First-principles data

Crystal & Space group & Case & Method & Result \\
\hline
monoclinic Cs$_2$BaSn$_2$Te$_4$ & C2/m & neutral Sn vacancy (VSn), 27-atom cell, from the pure elements & r²SCAN & E$_f$ 1.82 eV \\
tetragonal Ti$_2$FeIn & P4/mmm & (110) face, 6.1 Å film & DFT-LDA & calculated VBM–CBM gap 0.00 eV \\